| crystal | case | functional | remark | shortest distance from the molecule's O to the surface's Pt [Å] | net Bader charge of the adsorbed molecule [e] |
|---|---|---|---|---|---|
| clean Pt(111) | trimethoxy(propyl)silane adsorbed, 1.07 nm² cell | r2SCAN+rVV10 | its electronic state is in doubt | 2.37 | 0.09 |